According to ωB97M-V//ωB97X-D3(BJ), dissociative electron attachment to gas-phase ReOCl yielding Cl⁻ and ReO (remark: not checked against measurements; a ground state's spin is unsure; lacks the spin-orbit correction) has a thermochemical onset at 0 K of 1.00 eV.
According to r2SCAN-D4//ωB97X-D3(BJ), the gas-phase dissociative electron attachment e⁻ + ZnCl(StBu) → Zn(StBu)⁻ + Cl (remark: not checked against measurements) has a thermochemical onset at 0 K of 2.92 eV.
At the ωB97M-V//ωB97X-D3(BJ) level, dissociative electron attachment to gas-phase Sb(SH) giving SH⁻ and Sb (remark: not checked against measurements) shows a thermochemical onset at 0 K of 0.12 eV.
According to r2SCAN-D4//ωB97X-D3(BJ), the gas-phase dissociative ionization e⁻ + GeCl3(Me-amd) → GeCl3⁺ + Me-amd + 2 e⁻ (Me-amd: N,N'-dimethylacetamidinato) (remark: not checked against measurements) has a thermochemical onset at 0 K of 11.65 eV.
According to CCSD(T)//ωB97X-D3(BJ), the gas-phase dissociative ionization e⁻ + AlF3 → AlF2⁺ + F + 2 e⁻ (remark: not checked against measurements) has a thermochemical onset at 0 K of 15.32 eV.
At the r2SCAN-D4//ωB97X-D3(BJ) level, the gas-phase ion-pair formation e⁻ + AlMe2(OSiH3) → AlMe(OSiH3)⁺ + CH3⁻ + e⁻ (remark: not checked against measurements) shows a thermochemical onset at 0 K of 10.08 eV.
According to ωB97M-V//ωB97X-D3(BJ), the gas-phase ion-pair formation e⁻ + ZnCl(acac) → ZnCl⁻ + acac⁺ (rearranged) + e⁻ (acac: acetylacetonato) (remark: not checked against measurements) has a thermochemical onset at 0 K of 10.26 eV.
At the PBE0-D3(BJ)//ωB97X-D3(BJ) level, the gas-phase ion-pair formation e⁻ + Si(nPr)Cl2 → Si(nPr)Cl⁺ + Cl⁻ + e⁻ (remark: not checked against measurements) shows a thermochemical onset at 0 K of 8.00 eV.
According to PBE0-D3(BJ)//ωB97X-D3(BJ), the gas-phase ion-pair formation e⁻ + SiF4(PMe3) → SiF3(PMe3)⁺ + F⁻ + e⁻ (remark: not checked against measurements) has a thermochemical onset at 0 K of 7.97 eV.
According to ωB97M-V//ωB97X-D3(BJ), the formation of the Al(OH)⁺/F⁻ ion pair in electron collisions with free AlF(OH) molecules (remark: not checked against measurements) has a thermochemical onset at 0 K of 10.14 eV.
At the ωB97M-V//ωB97X-D3(BJ) level, the gas-phase dissociative ionization e⁻ + Cu(vtms) → Cu⁺ + SiMe3(vinyl) + 2 e⁻ (vtms: vinyltrimethylsilane) (remark: not checked against measurements) shows a thermochemical onset at 0 K of 8.07 eV.
According to ωB97M-V//ωB97X-D3(BJ), the formation of the Ge(NH$_2$)$_2$⁺/H⁻ ion pair in electron collisions with free GeH(NH$_2$)$_2$ molecules (remark: not checked against measurements) has a thermochemical onset at 0 K of 9.03 eV.
At the PBE0-D3(BJ)//ωB97X-D3(BJ) level, the gas-phase dissociative ionization e⁻ + TiF4(NHMe2) → TiF3(NHMe2)⁺ + F + 2 e⁻ (remark: not checked against measurements) shows a thermochemical onset at 0 K of 12.07 eV.
According to ωB97M-V//ωB97X-D3(BJ), the gas-phase dipolar dissociation e⁻ + CrBr → Cr⁺ + Br⁻ + e⁻ (remark: not checked against measurements) has a thermochemical onset at 0 K of 6.81 eV.
According to B2GP-PLYP-D3(BJ)//ωB97X-D3(BJ), the reaction SiCl$_2$(NCO)(g) + e⁻ → SiCl$_2$(g) + NCO⁻(g) (remark: not checked against measurements) has a thermochemical onset at 0 K of -0.28 eV.
At the r2SCAN-D4//ωB97X-D3(BJ) level, the gas-phase dissociative ionization e⁻ + MoCl5(NHMe2) → MoCl5 + HNMe2⁺ + 2 e⁻ (remark: not checked against measurements) shows a thermochemical onset at 0 K of 9.07 eV.
According to B2GP-PLYP-D3(BJ)//ωB97X-D3(BJ), the formation of the ReO$_2$Cl$_2$⁺/Cl⁻ ion pair in electron collisions with free ReO$_2$Cl$_3$ molecules (remark: not checked against measurements) has a thermochemical onset at 0 K of 7.22 eV.
According to PBE0-D3(BJ)//ωB97X-D3(BJ), the reaction TeH(SH)(g) + e⁻ → TeH(g) + SH⁻(g) (remark: not checked against measurements) has a thermochemical onset at 0 K of -0.03 eV.
According to ωB97M-V//ωB97X-D3(BJ), the gas-phase ion-pair formation e⁻ + GaMe2(AsH3) → GaMe2⁻ + AsH3⁺ + e⁻ (remark: not checked against measurements) has a thermochemical onset at 0 K of 8.89 eV.
According to CCSD(T)//ωB97X-D3(BJ), the gas-phase dissociative electron attachment e⁻ + Si2H3 → SiHSiH + H⁻ (parent molecule: disilenyl radical) (remark: not checked against measurements) has a thermochemical onset at 0 K of 1.39 eV.
According to r2SCAN-D4//ωB97X-D3(BJ), the gas-phase dissociative ionization e⁻ + SnMeF3 → SnMeF2 + F⁺ + 2 e⁻ (remark: not checked against measurements) has a thermochemical onset at 0 K of 22.32 eV.
According to PBE0-D3(BJ)//ωB97X-D3(BJ), the gas-phase dissociative ionization e⁻ + SiBr3 → SiBr2⁺ + Br + 2 e⁻ (remark: not checked against measurements) has a thermochemical onset at 0 K of 11.47 eV.
At the ωB97M-V//ωB97X-D3(BJ) level, the gas-phase dissociative ionization e⁻ + Me2SO2 → CH3SO2CH2 + H⁺ + 2 e⁻ (parent molecule: dimethyl sulfone) (remark: not checked against measurements) shows a thermochemical onset at 0 K of 17.90 eV.
At the PBE0-D3(BJ)//ωB97X-D3(BJ) level, the formation of the RuHCl$_2$⁺/Cl⁻ ion pair in electron collisions with free RuHCl$_3$ molecules (remark: not checked against measurements; a ground state's spin is unsure) shows a thermochemical onset at 0 K of 8.55 eV.
At the ωB97M-V//ωB97X-D3(BJ) level, the gas-phase dissociative ionization e⁻ + AlH(NMe3) → Al(NMe3) + H⁺ + 2 e⁻ (remark: not checked against measurements) shows a thermochemical onset at 0 K of 16.67 eV.
At the PBE0-D3(BJ)//ωB97X-D3(BJ) level, the gas-phase electron–WCl$_4$ collision process yielding the WCl$_3$⁺ fragment ion, a neutral Cl atom and 2 free electrons (remark: not checked against measurements; a ground state's spin is unsure) shows a thermochemical onset at 0 K of 12.07 eV.
At the B2GP-PLYP-D3(BJ)//ωB97X-D3(BJ) level, the gas-phase dissociative ionization e⁻ + TeCl(SMe) → Te(SMe)⁺ + Cl + 2 e⁻ (remark: not checked against measurements; a ground state's spin is unsure) shows a thermochemical onset at 0 K of 10.67 eV.
At the r2SCAN-D4//ωB97X-D3(BJ) level, the gas-phase dissociative ionization e⁻ + SnHMe2 → SnMe2⁺ + H + 2 e⁻ (remark: not checked against measurements) shows a thermochemical onset at 0 K of 9.60 eV.
At the CCSD(T)//ωB97X-D3(BJ) level, the gas-phase ion-pair formation e⁻ + BH2F → BHF⁺ + H⁻ + e⁻ (remark: not checked against measurements) shows a thermochemical onset at 0 K of 11.64 eV.
At the B2GP-PLYP-D3(BJ)//ωB97X-D3(BJ) level, the gas-phase dissociative ionization e⁻ + Hf(NEtMe)2 → Hf(NEtMe)⁺ + NEtMe + 2 e⁻ (remark: not checked against measurements) shows a thermochemical onset at 0 K of 9.69 eV.
At the r2SCAN-D4//ωB97X-D3(BJ) level, the gas-phase electron–MoO$_2$ClI collision process yielding the MoO$_2$Cl⁺ fragment ion, a neutral I atom and 2 free electrons (remark: not checked against measurements) shows a thermochemical onset at 0 K of 12.25 eV.
At the r2SCAN-D4//ωB97X-D3(BJ) level, the gas-phase dissociative electron attachment e⁻ + MeNH2 → CH3 + NH2⁻ (parent molecule: methylamine) (remark: not checked against measurements) shows a thermochemical onset at 0 K of 2.70 eV.